First-principles data

A sheet of TiPtSe3Te in Pm (2 layers) was studied in rev-vdW-DF2, where its DOS within ~0.2 eV of E_F equals 0.250 states/eV per atom.
Within PBEsol, the (110) surface of chalcopyrite AgAlSe2 in I-42d (4.2 Å film) is found to have a surface energy per unit area of 0.34 J/m^2.
Within PBE+D3, a neutral vacancy on the O sublattice (site 1 of 7) in rhombohedral Zn4Mg3O7 in R3m, no. 160 (42-atom cell, from the pure elements) (remark: doubtful: it includes the strain energy of another functional's geometry) is found to have a defect formation energy of 4.55 eV.
Within PBEsol, a Sn-for-In substitution in monoclinic Al3InPAs3 in Cm, no. 8 (1 in 4) is found to have a length of lattice vector a of 8.147 Å, a unit-cell edge length b of 8.083 Å, a unit-cell parameter c of 7.001 Å, a ⟨d⟩ from the doped site to its 4 NNs of 2.646 Å and a volumetric strain based on volume per atom of 0.308 %.
Within PBE, a Zr-for-La substitution in tetragonal Al6La in P4/nbm, no. 125 (1 in 4) (remark: doubtful: it includes the strain energy of another functional's geometry) is found to have a substitution energy E_sub of 1.07 eV.
A neutral Te-on-As antisite in a sheet of As2Te3 (30-atom cell) was studied in LDA, where its calculated energy gap between occupied and unoccupied states equals 0.332 eV.
Neutral Ga on the Te site (site 1 of 3) in trigonal Ga4Te3Se in P3m1, no. 156 (under +2.25% of biaxial strain in the (0001) plane, 32-atom cell, from the pure elements) was studied in PBE+D3(BJ), where its defect formation energy equals 2.02 eV.
Within r²SCAN, tetragonal VTa2C3 in I4/mmm, no. 139 is found to have a length of lattice vector a of 3.098 Å and a unit-cell parameter c of 13.22 Å.
Fe3Ni2 in C2/m was studied in AM05, where its net spin moment equals 1.76 Bohr magnetons per atom. As measured, Fe0.6Ni0.4 (alloy, Fm-3m) has a saturation moment per atom of 1.82 μB.
Within PBEsol, monoclinic Sn2Ni3Sb2 in C2/m, no. 12 is found to have a DOS within ~0.2 eV of E_F of 0.430 states/eV per atom.
Within vdW-DF-C09, a brannerite cadmium metavanadate(010) slab (7.1 Å film) (remark: doubtful: it includes the strain energy of another functional's geometry) is found to have a surface energy per unit area of 0.93 J/m^2.
Within WC, a monoclinic Ga3InAs3Sb(010) slab in Cm, no. 8 (8.3 Å film) is found to have an ionization potential of 4.90 eV.